When Zn3AgBa2 (space group Fmmm) is calculated with r²SCAN, the Ba 5d contribution to N(EF) in states per eV per Ba atom is 0.92, the Ag 4d contribution to N(EF) in states per eV per Ag atom is 0.030 and the Zn 3d contribution to N(EF) in states per eV per Zn atom is 0.004.
When Ga2Nb3Ti (space group Cmmm) is calculated with r²SCAN, the wavelength of the dip in R(λ) is 420 nm and the R at the reflectance dip is 51 %.